RPA@r²SCAN gives Cu2YLaO4 (P-3m1) a ΔEf of -2.53 eV/atom.
DFT-LDA gives hexagonal SnMn3 (P63/mmc) (remark: doubtful: it includes the strain energy of another functional's geometry) a ΔEf of 0.43 eV/atom.
SevenNet-l3i5 (machine-learned potential) gives MgRh5P (P4/mmm) a ΔEf of -0.42 eV/atom.
DFT (PBEsol) gives SnMgPSb (I212121) a ΔEf of -0.16 eV/atom.
HSE06 hybrid DFT predicts that In2Pt2Mg3 (R-3m) has a ΔEf of -0.68 eV/atom.
PET-OMat-S (machine-learned potential) gives TaSi5Ge6 (C222) a ΔEf of 0.28 eV/atom.
r2SCAN meta-GGA predicts that Ga3PAs2 (P-3m1) has a ΔEf of -0.04 eV/atom.
r²SCAN+rVV10 predicts that Rh2V3 (C2/c) has a ΔEf of -0.24 eV/atom.
HSE06 hybrid DFT gives Ti2Sn3Se7Te3 (P3m1) (remark: doubtful: it includes the strain energy of another functional's geometry) a ΔEf of -0.59 eV/atom.
rev-vdW-DF2 gives AuPO2 (Pm) a ΔEf of -1.18 eV/atom.
PBEsol+D3(BJ)+SOC predicts that Cd2Mg3Se5 (I-4m2) (remark: doubtful: it includes the strain energy of another functional's geometry) has a ΔEf of -0.89 eV/atom.
PET-OMat-S (machine-learned potential) gives CrMg4STe4 (I-4) (remark: doubtful: it relaxed to a cell whose proportions differ from the given one's by over 8%) a ΔEf of -0.74 eV/atom.
MS-PBEl predicts that PtSbSe (Pmn21) has a ΔEf of -0.39 eV/atom.
MS-PBEl gives Nb4B2PtSe (P-6m2) (remark: doubtful: it includes the strain energy of another functional's geometry) a ΔEf of -0.57 eV/atom.
optB88-vdW predicts that Al3InP2As2 (Cmm2) (remark: doubtful: it includes the strain energy of another functional's geometry) has a ΔEf of -0.55 eV/atom.
vdW-DF3-opt1 gives BiNa2Cs (R3m) (remark: doubtful: it includes the strain energy of another functional's geometry) a ΔEf of -0.39 eV/atom.
RPA@r²SCAN predicts that BiZr2As (R-3m) has a ΔEf of -0.83 eV/atom.
DFT (PBEsol) predicts that Ga4AlBP6 (P3m1) has a ΔEf of -0.31 eV/atom.
WC gives GaWP (C2) (remark: doubtful: it includes the strain energy of another functional's geometry) a ΔEf of -0.10 eV/atom.
r2SCAN meta-GGA gives BaIr2Sn5 (Immm) a ΔEf of -0.36 eV/atom.
DFT (PBEsol) predicts that In2Ni3Te2 (C2/m) has a ΔEf of -0.23 eV/atom.
PET-OMAD-S (machine-learned potential) gives Sn3Cd2Pb3S8 (Cm) a ΔEf of -0.51 eV/atom.
r²SCAN+rVV10 gives C16H14IN3S2 (P1) a ΔEf of 0.01 eV/atom.
rSCAN predicts that K5AuP2 (R-3m) (remark: doubtful: it includes the strain energy of another functional's geometry) has a ΔEf of -0.46 eV/atom.
r2SCAN meta-GGA gives In2Au2C3 (R3m) a ΔEf of 1.29 eV/atom.
r²SCAN+rVV10 gives NbZr2Se3Te3 (P3m1) a ΔEf of -1.09 eV/atom.
RPA@PBEsol gives GaNi3 (Fm-3m) (remark: doubtful: it includes the strain energy of another functional's geometry) a ΔEf of -0.27 eV/atom.
r2SCAN meta-GGA predicts that Cu4Au3Si (P4/mmm) has a ΔEf of 0.00 eV/atom.
SCAN gives In6Ag2AuPd (P2) (remark: doubtful: it includes the strain energy of another functional's geometry) a ΔEf of -0.15 eV/atom.
RPA@r²SCAN gives CoRuVSi3 (Pmm2) a ΔEf of -0.26 eV/atom.
vdW-DF-cx gives MgTiPt6 (P4/mmm) (remark: doubtful: it includes the strain energy of another functional's geometry) a ΔEf of -0.78 eV/atom.
r2SCAN meta-GGA gives NiK2Cl4 (I4/mmm) a ΔEf of -1.72 eV/atom.